DFT results

Calculations on a gain peak (mostly the bend of OH bonded to Hf and Si) in the infrared difference spectrum (after less before, reacting groups only, field normal to the surface, 20 cm-1 line width) of the step O-HfCl3* + H2 → O-HfHCl2* + HCl (earlier: HfCl4 binds at O-H and loses Cl as HCl) on (101) surface of α-cristobalite SiO2 with 4.9 Q³ silanols/nm² (1.6 nm² cell) with r²SCAN+rVV10 (remark: not checked against measurements; the product may have lower forms) yield an IR intensity gain per cell, expressed as a single line of equal peak height of 140 km/mol.
Calculations on a gain peak (mostly the Si-H stretch of SiH bonded to three Si; the 2nd highest in wavenumber of 3 such) in the infrared difference spectrum (after less before, reacting groups only, field normal to the surface, 20 cm-1 line width) of the step Si-H* + Ir(acac)3 → Si-Ir(acac)2* + Hacac on Si(100)-(2×1):H with one H bonded to each Si of every dimer (1.2 nm² cell) with r²SCAN+rVV10 (remark: not checked against measurements; the product may have lower forms) yield an IR intensity gain per cell, expressed as a single line of equal peak height of 11 km/mol.